DFT results

CaAg₂In₅ in Immm by r²SCAN+SOC → D(E) averaged from about 0.4 eV below to about 0.4 eV above E_F 0.296 states/eV per atom
Zr4InN3 in P63/mmc by DFT (PBEsol) → D(E) averaged from about 0.4 eV below to about 0.4 eV above E_F 0.281 states/eV per atom
Ti3Nb3Si4 in Amm2 by HSE06 hybrid DFT → D(E) averaged from about 0.4 eV below to about 0.4 eV above E_F 0.264 states/eV per atom
Ti₄AuAsN₂ in P6̄m2 by DFT (PBEsol) → D(E) averaged from about 0.4 eV below to about 0.4 eV above E_F 0.520 states/eV per atom
Pd₅CuAs in P4/mmm, neutral Pd vacancy (11-fold site), simulation box of 28 atoms by r2SCAN meta-GGA → D(E) averaged from about 0.4 eV below to about 0.4 eV above E_F 0.535 states/eV per atom
ZrPdSi in P31m, Ga-for-Si substitution (next to 6 Pd and 3 Zr), site fraction 1/9 by r²SCAN+SOC → D(E) averaged from about 0.4 eV below to about 0.4 eV above E_F 0.464 states/eV per atom
BaMo₆Te₈ in R3̄, neutral interstitial Te, simulation box of 30 atoms by optB88-vdW (remark: doubtful: the average over energy may be far from the value at the Fermi level itself, and can even change the other way) → D(E) averaged from about 0.4 eV below to about 0.4 eV above E_F 0.333 states/eV per atom
TaMoAs4 in Cm, Nb substituting for Ta, 1 in 6 by DFT-LDA → D(E) averaged from about 0.4 eV below to about 0.4 eV above E_F 0.442 states/eV per atom
Sc₃Si₂ in P4/mbm, Ni-for-Si substitution, site fraction 1/12 by DFT (PBEsol) → D(E) averaged from about 0.4 eV below to about 0.4 eV above E_F 0.903 states/eV per atom
SrCa₂Zn₂Si₂ in R3̄m by r²SCAN+SOC → D(E) averaged from about 0.4 eV below to about 0.4 eV above E_F 0.393 states/eV per atom
Nb₆FeSn in Pm3̄, Pb-for-Sn substitution, site fraction 1/4 by r²SCAN+rVV10 (remark: doubtful: the cells may be in different spin or electronic states, so their differences needn't come from the stated change) → D(E) averaged from about 0.4 eV below to about 0.4 eV above E_F 0.918 states/eV per atom
PtCuAl6 in Pmmm by TM → D(E) averaged from about 0.4 eV below to about 0.4 eV above E_F 0.357 states/eV per atom